Calculated properties

crystal, symmetry, case, theory, total magnetic moment per cell [μ_B], maximum site-projected spin moment [μ_B]
matlockite-type SrFBr, "P4/nmm, No. 129", "S dopant on a Br site (SBr), 1 in 8", PBE, 1, 0.436